Calculated properties

Fe₂CoNi [Pmmm, orthorhombic], (110) surface plane, 6.2 Å film | MACE-MPA-0 (machine-learned potential) | surface energy 2.03 J/m2
NbSiC₂ [P3m1, trigonal] | r²SCAN | length of lattice vector a 3.207 Å | unit-cell parameter c 16.46 Å
WZrS₄ [P6̄m2, hexagonal], neutral Wᵢ center, 24-atom cell, from the pure elements | vdW-DF (remark: doubtful: it includes the strain energy of another functional's geometry) | E_f 1.43 eV
C₄AsP₃Te₂, isolated sheet | GGA-PBEsol | heat of formation 0.71 eV atom⁻¹
FeCoB₂ [Pmc2₁, orthorhombic], (010) surface plane, 3.9 Å film | GGA-PBEsol | average nearest-neighbor distance 1.861 Å | slab thickness d between the centres of the outermost atoms 2.784 Å | minimum interatomic distance 1.690 Å
MgGeSi₂N₄ [I4̄, tetragonal] | GGA-PBE (remark: doubtful: the cell and its end members may not have kept one structure) | mixing enthalpy with respect to I4̄2d MgSiN₂ and I4̄2d GeSiN₂ 39.03 meV atom⁻¹
ordered W₀.₅Mo₀.₅Se₂ [C2/m, monoclinic], isolated sheet, 1 layer | HSEsol | ionization potential 5.70 eV
WMoTe4, sheet | WC | electron work function 4.48 eV
ordered Ga₀.₆Al₀.₄N [I4̄m2, tetragonal], Pb_Ga center (site 2 of 2), 1 in 15 | LDA (remark: doubtful: it includes the strain energy of another functional's geometry) | substitution energy 4.43 eV
alpha-Fe | GGA-PBEsol | net magnetic moment μ 2.11 Bohr magnetons per atom; vs observed: saturation moment per atom 2.219 μB (bcc)
BaPSe3 [P21/c] | HSE | theoretical band gap 3.10 eV
Zr₂CS MAX phase, Cl_S center, 12.5% Cl | GGA-PBEsol | length of lattice vector a 3.388 Å | unit-cell parameter c 12.14 Å | ⟨dNN⟩ (dopant site, 6-fold coordination) 2.713 Å | change in average atomic volume 0.313 %